First-principles data

## a free-standing (110) film of 6 cation layers cut from tetragonal (P42/nmc) Hf0.5Zr0.5O2, indexed on a 3.6 × 3.6 × 5.2 Å cell, Hf and Zr in alternate planes, with 1 × (O replaced by 2 F) on each face per 26 Å² cell
r²SCAN+rVV10 results
remark: not checked against measurements
energy of the crystal that it was cut from relative to the bulk monoclinic (P21/c) phase: 94.9 meV per cation

## Pca2_1 ZrO2 (011) slab in vacuum (8 cation layers), polar c axis, coverage of 1 H2O per 38 Å² on each face
one-shot HSE06 on r²SCAN+rVV10 orbitals and geometries results
remark: not checked against measurements
energy of the crystal that it was cut from relative to the bulk monoclinic (P21/c) phase: 62.4 meV per cation

## Pca2_1 HfO2 (001) slab in vacuum (8 cation layers), pristine surfaces, polar along [001], lateral lattice parameters relaxed, initial cell areas, faces identified by the initial polarization
r²SCAN+rVV10 results
remark: not checked against measurements
energy of the crystal that it was cut from relative to the bulk monoclinic (P21/c) phase: 44.8 meV per cation